Calculated properties

## amorphous SiO$_{2}$ film surface with an areal OH density of 4.1/nm², bis(cyclopentadienyl)dimethylhafnium adsorbed on a full inhibitor layer of bis(dimethylamino)dimethylsilane (bound by SiMe2(NMe2)2 + H* → SiC4H12N* + C2H7N; 2.1 per nm²), less one molecule per cell,, cell footprint 1.45 nm²
transition-state theory on ωB97M-V//r2SCAN+rVV10 results
remark: not checked against measurements; one patch of a glass that a learned potential made; the reference layer relaxed to a lower form; the slab has a lower form; with estimated vibrations
Arrhenius activation energy of molecular desorption at 250 °C: 0.84 eV
common logarithm of k$_{des}$ in s⁻¹ for the molecularly adsorbed species leaving intact at 150 °C: 7.7
common logarithm of k$_{des}$ in s⁻¹ for the molecularly adsorbed species leaving intact at 250 °C: 9.7
common logarithm of k$_{des}$ in s⁻¹ for the molecularly adsorbed species leaving intact at 350 °C: 11.0

## clean W(110) surface, (cyclopentadienyl)tris(dimethylamido)hafnium adsorbed on a full inhibitor layer of acetylacetone (enol) (bound by Hacac → C5H7O2* + ½ H2; 2.7 per nm²), less one molecule per cell,, cell footprint 1.48 nm²
transition-state theory on optB88-vdW//r2SCAN+rVV10 results
remark: not checked against measurements; with estimated vibrations
Arrhenius activation energy of molecular desorption at 250 °C: 1.95 eV
common logarithm of k$_{des}$ in s⁻¹ for the molecularly adsorbed species leaving intact at 150 °C: 0.7
common logarithm of k$_{des}$ in s⁻¹ for the molecularly adsorbed species leaving intact at 250 °C: 5.2
common logarithm of k$_{des}$ in s⁻¹ for the molecularly adsorbed species leaving intact at 350 °C: 8.2